crystal & symmetry & system & functional & result & lab value \\
\hline
orthorhombic BaBi$_3$O$_4$TeI & Pmn2$_1$, no. 31 & - & r2SCAN with the gap of HSE06, with independent particles & k$_{film}$(248 nm) 1.55; refractive index n of the film at 248 nm 2.41 & - \\
SrNiH3 & P63/mmc & (20-21) surface, no spin & r2SCAN & γ$_{surf}$ 0.86 J/m² & - \\
tetragonal ZnMnSe$_2$ & I$\bar{4}$2d, no. 122 & - & r2SCAN & mass per unit volume 4.85 g/cm³; energy relative to competing phases 8 meV/atom; cohesive energy E$_c$ 3.33 eV/atom & Zn0.5Mn0.5Se (alloy, wurtzite, P63mc): density 4.7869 g/cm³ (X-ray density, X-ray diffraction) \\
orthorhombic Zr$_2$NbO$_2$N$_3$ & Cmc2$_1$, no. 36 & - & r2SCAN & calculated E$_g$ (direct) 1.73 eV & - \\
cubic TcTeSe & F$\bar{4}$3m, no. 216 & - & r2SCAN+rVV10 & ΔH$_f$ -0.49 eV/atom & - \\
rhombohedral BiCuTe$_2$ & R3m, no. 160 & - & r2SCAN & net magnetic moment μ 0.00 Bohr magnetons per atom & - \\
zinc-blende magnesium selenide & - & temperature: 300, mass of: Se, mass: 127.6 & Boltzmann equation in r2SCAN+rVV10, with Se's mass set to 127.6 & orientation-averaged phonon thermal conductivity at 300 K from the Boltzmann transport equation using r²SCAN and a modified mass for one element 23.20 W/(m·K); r2SCAN Boltzmann-transport lattice thermal conductivity κ$_l$ along the best-conducting direction at 300 K after mass substitution on one element 23.20 W/(m·K); r2SCAN BTE phonon thermal conductivity κ$_{ph}$ in the direction of poorest heat conduction at 300 K, with one element assigned a different mass 23.20 W/(m·K); r2SCAN-BTE phonon thermal conductivity anisotropy factor (highest/lowest direction) at 300 K after changing the atomic mass of one element 1.00; orientationally averaged lattice thermal conductivity κ$_l$ at 300 K with monoisotopic elements and mass substitution on one species (Peierls–Boltzmann equation, r2SCAN) 25.84 W/(m·K); mean relative phonon linewidth at 300 K (BTE, r2SCAN, one element's mass changed) 0.66 % & - \\
infinite-layer CaCuO$_2$ & - & - & r2SCAN+U+rVV10 & V/N 11.5 Å³/atom & - \\
trigonal barium digermanide & P$\bar{3}$m1, no. 164 & (11$\bar{2}$0) facet & r2SCAN & γ$_{surf}$ 0.52 J/m² & - \\
monoclinic CaV$_4$O$_{11}$ & C2/m, no. 12 & - & HSE06 & calculated bandgap energy 3.41 eV & - \\
PtZn4 & Im-3m & - & r2SCAN & calculated bandgap energy 0.00 eV & - \\
tetragonal indium oxide & P4$_2$cm, no. 101 & no spin & r2SCAN & ΔH$_f$ -1.81 eV/atom & In2O3 (bixbyite, Ia-3): formation enthalpy -926 kJ/mol \\